RhPtGa4 (P4/mmm) was studied in r²SCAN, where its atomic volume equals 17 A^3/atom.